Calculated properties

We ran r²SCAN on Ca5As3H (P63/mcm) and found that its m$_h$* (ab plane) is 0.33 m_e and its hole effective mass along c is 0.16 m_e.
We ran r²SCAN+rVV10 on C$_7$H$_7$BrO$_2$ (P2$_1$, monoclinic) and found that its effective mass of holes in the a direction is 4.3 m_e and its m*$_h$,b is 15 m_e.
We ran r²SCAN on B3H12KZn (R3) and found that its m$_h$* (ab plane) is 2.0 m_e and its hole effective mass along c is 5.8 m_e.
We ran r²SCAN on PbPtO2 (Imma) and found that its hole effective mass along c is 0.32 m_e, its effective mass of holes in the a direction is 0.34 m_e and its m*$_h$,b is 0.51 m_e.
When BiInS$_2$ (R3m, rhombohedral) is calculated with r²SCAN+rVV10, the m$_h$* (ab plane) is 0.57 m_e and the hole effective mass along c is 0.30 m_e.
We ran r²SCAN on X2-Sc2SiO5 (C2/c) and found that its hole effective mass m$_h$* at 2° from [001] is 1.9 m_e, its m*$_h$,b is 18 m_e and its hole mass 2° off the bc-plane normal is 32 m_e.
When C6H10N18O2 (P-1) is calculated with r²SCAN+rVV10, the hole effective mass along a direction 11° from [01$\bar{1}$] is 9.9 m_e.
When Cu2Mo(NH3)4(CN)8 (Fdd2) is calculated with r²SCAN+rVV10, the effective mass of holes in the a direction is 8.5 m_e, the m*$_h$,b is 8.5 m_e and the hole effective mass along c is 14 m_e.
We ran r²SCAN on CaYAsS (R3m, rhombohedral) and found that its m$_h$* (ab plane) is 0.48 m_e and its hole effective mass along c is 0.75 m_e.
When Dy$_4$B$_4$O$_{11}$F$_2$ (C2/c, monoclinic) is calculated with r²SCAN, the effective mass of holes in the a direction is 2.3 m_e, the m*$_h$,b is 9.6 m_e and the hole effective mass along c is 30 m_e.
When CaMnOSe (Cmc21) is calculated with r²SCAN, the m*$_h$,b is 2.0 m_e, the hole effective mass along c is 3.0 m_e and the effective mass of holes in the a direction is 4.3 m_e.
We ran r²SCAN on Li2TiS3 (C2/m) and found that its effective mass of holes in the a direction is 0.42 m_e, its m*$_h$,b is 0.47 m_e and its hole effective mass perpendicular to the ab plane is 3.8 m_e.
We ran r²SCAN on KBaPdF$_6$ (Cm, monoclinic) and found that its m*$_h$,b is 12 m_e.
When Cs$_3$AcTa$_2$O$_8$ (P$\bar{3}$m1, trigonal) is calculated with r²SCAN, the m$_h$* (ab plane) is 14 m_e and the hole effective mass along c is 4.7 m_e.
When Br4F2Rb2U (C2/m) is calculated with r²SCAN+U, the m*$_h$,b is 2.9 m_e, the hole mass 17° off the ab-plane normal is 5.1 m_e and the hole effective mass at 17 degrees from the crystallographic a direction is 9.2 m_e.
When VAtO5 (Cc) is calculated with r²SCAN+rVV10, the hole effective mass at 10 degrees from the crystallographic a direction is 1.7 m_e, the hole mass 10° off the ab-plane normal is 3.6 m_e and the m*$_h$,b is 7.4 m_e.